Simulation summary

optB86b-vdW+U run on hafnium titanate (HfTiO4), (001) film, around 7 Å in thickness, indices relative to the ordered structure's axes finished: calculated band-gap energy = 3.48 eV
DFT-LDA run on In2CS (11-20) surface [#160], d_slab = 3.8 Å finished: ionization energy = 5.44 eV